First-principles data

## reaction of adsorbed HfCl2 with adsorbed H to form adsorbed HfCl and HCl on the Si-terminated (210) surface of HfSi (lattice constants b < c < a)
rev-vdW-DF2 results
remark: freeing the products takes more than this barrier; the saddle is mainly another motion than the bond's breaking; a reactant or product has no intact minimum
breaking Hf-Cl bond distance at the TS: 3.99 Å
TS Cl···H distance (bond formation): 1.32 Å
rigid-slab imaginary frequency at the first-order saddle point, given as a positive number: 153 cm-1
Bader charge on the adsorbate in the transition state (net): 0.16 e
change in forward activation energy on including zero-point energy: -0.03 eV